Computed values

When the F jump along Ge-O-Si(III), with Ge replacing another Si(III), across the 137° Si-O-Si linkage no. 13 in the -1 charge state of Si(110)–SiO2 interface model D is calculated with HSE, the formation energy relative to the atom in crystalline Si and a host with the same charge is -1.93 eV and the migration barrier is 1.80 eV.
We ran HSE06 (CP2K, on a learned potential's structure, auxiliary basis: admm-tzp) on B hopping along Si⁰-Si²⁺-O at a Si(110)/SiO2 interface, model E (entry 21: Si-Si 2.37 Å, Si-O-Si 134°) with charge +1 and found that its formation energy relative to the atom in crystalline Si and a host with the same charge is 0.98 eV.
We ran PET-MAD (a learned potential) on F hopping along Si⁰-Si³⁺-O at a Si(111)/SiO2 interface, model A (entry 45: Si-Si 2.36 Å, Si-O-Si 141°) with charge -1 and found that its formation energy relative to the atom in crystalline Si and a host with the same charge is -1.12 eV and its energy change in the hop is -0.200 eV.